First-principles data

Q: What does r2SCAN meta-GGA give for InGaAl6As8 (space group Cm)?
A: The hole effective mass mh* harmonically averaged over directions is 0.278 m₀.